Calculations on a-In-Ga-Zn-O (In:Ga:Zn = 2:2:1) containing an H_i defect (168-atom sample no. 7) with HSE06 (relaxed in HSE06) + transition-state theory with r2SCAN prefactors (remark: a learned potential made the glass; the activation energy is too high, to judge by measurements) yield an effective activation energy of defect diffusion, charge state +1, 100 to 400 °C of 1.02 eV and an Arrhenius pre-exponential of the diffusivity as log10(D<sub>0</sub> in cm²/s), q = +1, T = 100–400 °C of -1.7.

Calculations on the O<sub>N</sub>-Ge<sub>Al</sub> associate in wurtzite AlN (P6<sub>3</sub>mc) (charge +1, spin 1/2, about Cs symmetry) with r2SCAN on HSE06 geometries (remark: this charge is never the stable one) yield a combined contribution of all aluminum atoms to the net spin magnetisation of 0.06 electrons, a combined contribution of all germanium atoms to the net spin magnetisation of 0.43 electrons, a combined contribution of all nitrogen atoms to the net spin magnetisation of 0.34 electrons and a combined contribution of all oxygen atoms to the net spin magnetisation of 0.17 electrons.